Computed values

## reaction AlH3(N(CH3)3)* → AlH2(N(CH3)3)* + H* on Ir(111) precovered with 1.9 hfac per nm², 1.61 nm² cell, hfac: hexafluoroacetylacetonate
harmonic transition-state theory on optB88-vdW//rev-vdW-DF2 results
remark: the same calculation in rev-vdW-DF2 missed its lab check on clean surfaces' barriers; may be too fast, as any rise to the separated fragments isn't counted
base-10 logarithm of the reaction probability per incident gas molecule at 300 °C, if not blocked by the layer: 0.0